Computed values

Compound & Space group & Theory & Mass per unit volume [g/cm3] & Mean nearest-neighbour distance [Å] & Cell length a [Å] & c-axis lattice parameter [Å] & ⟨d$_{NN}$⟩ (Zn site, 12-fold coordination) [Å] \\
\hline
Cr2ZnB & P63/mmc & r2SCAN meta-GGA & 6.636 & 2.150 & 2.869 & 12.65 & 2.761 \\